[HSE06] an adatom of Cl on free-standing monolayer 2H-WS2 (remark: such sites, shapes and spins missed their lab check): vertical distance of Cl above the outermost atomic plane, charge 0 = 2.45 Å, net atomic charge of Cl from Bader analysis, charge state 0 = -0.31 e, overall spin moment when the charge is -1 = 0.0 μB, separation between the Cl atom and its closest neighbour, S, for q = -1 = 3.07 Å, vertical distance of Cl above the outermost atomic plane, charge -1 = 2.48 Å, net atomic charge of Cl from Bader analysis, charge state -1 = -0.74 e
[HSE06] Cl adatom on freestanding 1L b-Sb (buckled antimonene) (remark: such sites, shapes and spins missed their lab check): vertical distance of Cl above the outermost atomic plane, charge 0 = 2.06 Å, net atomic charge of Cl from Bader analysis, charge state 0 = -0.61 e, overall spin moment when the charge is -1 = 0.0 μB, separation between the Cl atom and its closest neighbour, Sb, for q = -1 = 3.01 Å, vertical distance of Cl above the outermost atomic plane, charge -1 = 1.96 Å, net atomic charge of Cl from Bader analysis, charge state -1 = -0.73 e